First-principles data

Task: estimate the r²SCAN result for B$_4$Nb$_2$Ti (space group Immm).
Answer: formation energy -0.95 eV/atom

Task: estimate the r²SCAN result for C$_6$LaO (space group P$\bar{3}$m1).
Answer: formation energy -0.80 eV/atom

Task: estimate the r2SCAN+rVV10 result for Ag$_3$AuMg$_4$Sb$_4$(001) (space group I$\bar{4}$c2).
Answer: surface energy 0.69 J/m2

Task: estimate the r²SCAN result for Cu$_2$Pd$_4$S (space group P4/mmm).
Answer: bulk modulus 158 GPa

Task: estimate the r2SCAN+rVV10 result for AlAuO$_2$ (space group P4$_2$/mmc).
Answer: shear modulus 25 GPa and Young's modulus 70 GPa

Q: What does r2SCAN+rVV10 give for PtTe3 (space group Ia-3d)?
A: The net magnetic moment is 0.00 μB/atom.

Task: estimate the r²SCAN result for C$_3$Sc$_2$W (space group P3$_1$12).
Answer: formation energy -0.54 eV/atom

Task: estimate the r²SCAN result for huntite-type Al$_3$B$_4$NdO$_{12}$ (remark: 4f moments left out).
Answer: net magnetic moment 0.00 μB/atom